Calculated properties

Ba2Cu3 (Cmcm) was studied in DFT (r2SCAN), where its total magnetic moment per atom equals 0.0 Bohr magnetons per atom. infinite-layer CaCuO2 was studied in DFT (r2SCAN), where its total magnetic moment per atom equals 0.0 Bohr magnetons per atom. Tb2CBr2 (R-3m) was studied in r²SCAN+D4 (remark: 4f moments left out), where its total magnetic moment per atom equals 0.0 Bohr magnetons per atom. Ti6IrZn intermetallic (Pm-3) was studied in DFT (r2SCAN) (remark: the magnetic order is undecided), where its total magnetic moment per atom equals 0.5 Bohr magnetons per atom. VTe3 (vanadium telluride) (Cmcm) was studied in r²SCAN+rVV10, where its total magnetic moment per atom equals 0.0 Bohr magnetons per atom. Within optB88-vdW, 2H-WSe2 is found to have a total magnetic moment per atom of 0.0 Bohr magnetons per atom. Within r²SCAN+rVV10, MgCdSi2P4 (I-4) is found to have a total magnetic moment per atom of 0.0 Bohr magnetons per atom. Within r²SCAN+rVV10, La4IrTe3 (Cmmm) is found to have a total magnetic moment per atom of 0.0 Bohr magnetons per atom.